Q: What does HISS+SOC give for Hf₂ZrSe₃Te₃ in P31m, No. 157 (remark: doubtful: it includes the strain energy of another functional's geometry)?
A: The energy of mixing from ZrSeTe and HfSeTe in the P3m1 structure is -0.076 meV/atom.